Calculated properties

| crystal | space group | method | result |
|---|---|---|---|
| cubic K2NaFeCl6 (potassium sodium iron chloride) | Fm-3m | HSE06 | theoretical min. direct gap 3.05 eV |
| rhombohedral AuGaO2 (gold gallium oxide) | R-3m | HSE06 | theoretical min. direct gap 2.97 eV; theoretical energy gap including spin-orbit interaction 0.95 eV; theoretical spin-orbit-corrected direct band-gap energy 2.69 eV |